First-principles data

VTaCS2 (P3m1) was studied in r²SCAN+rVV10, where its density of states within about 0.2 eV of the Fermi level equals 0.291 states/eV per atom.

TaCu (R-3m) was studied in vdW-DF3-opt1, where its density of states within about 0.2 eV of the Fermi level equals 0.774 states/eV per atom, its mean Fermi velocity equals 5.401 10⁵ m/s and its energy relative to the CsCl type structure equals 81.44 meV/atom.

ZrAu4 (I4/m) was studied in DFT-PBEsol, where its density of states within about 0.2 eV of the Fermi level equals 0.386 states/eV per atom, its shear modulus (Hill average) equals 43.89 GPa, its Young's modulus (Hill average) equals 121.3 GPa, its elastic constant C11 equals 206.3 GPa, its elastic constant C12 equals 147.4 GPa and its elastic constant C13 equals 158.0 GPa.

A15 Zr3Sn (Pm-3n) was studied in DFT-HSE06, where its density of states within about 0.2 eV of the Fermi level equals 1.130 states/eV per atom, its shear modulus (Hill average) equals 39.04 GPa, its Young's modulus (Hill average) equals 104.5 GPa, its elastic constant C11 equals 190.3 GPa, its elastic constant C12 equals 66.68 GPa and its elastic constant C44 equals 28.45 GPa.